First-principles data

crystal, symmetry, case, method, remark, result
PTaC₂, -, "substitutional tin on the phosphorus site (4-fold site) in a sheet, 1 out of 8", PBE, -, lattice constant a 3.219 Å; height between the outermost atoms 9.373 Å; mean distance from the doped site to its 4 nearest neighbours 2.157 Å; change in area per atom 3.508 %
SnSb₂Te₄, "R3̄m, rhombohedral", "neutral missing tin atom, 28-site supercell, all Δμ = 0 relative to the elemental phases", LDA, doubtful: it includes the strain energy of another functional's geometry, formation energy 1.50 eV
tetragonal BaWO₄, -, -, r²SCANh, -, calculated band gap 6.02 eV
TiSnSe (112̄0), "P3m1, trigonal", d_slab = 6.7 Å, r2SCAN, -, electron affinity 4.37 eV
GeSiO₄ (100), "P4̄2₁m, tetragonal", d_slab = 6.5 Å, MACE-MPA-0+D3(BJ) (machine-learned potential), -, surface energy 1.39 J/m2
TaNbAsP (100), "Imm2, orthorhombic", d_slab = 10.0 Å, LDA, -, density of states within about 0.2 eV of the Fermi level 0.561 states/eV per atom
ZrNBr, Pmmn, "sheet, 1 layer", GLLB-SC, -, calculated band gap 3.55 eV
Hg₃ZnS₂Te₂, "Cm, monoclinic", -, PET-OMAD-S (machine-learned potential), -, bulk modulus 50 GPa
GaAlNAs, Pmc21, -, PW91, -, density of states within about 0.4 eV of the Fermi level 0.031 states/eV per atom
K4PtPd, R-3m, -, vdW-DF, doubtful, mean electron effective mass 0.41 m_e
WSSe, "P3̄m1, trigonal", "atomically thin sheet, 3-layer-thick film", r²SCAN+D3(BJ), doubtful, ionization energy 5.39 eV
Nb₂SC MAX phase, -, -, r2SCAN, -, density of states within about 0.2 eV of the Fermi level 0.393 states/eV per atom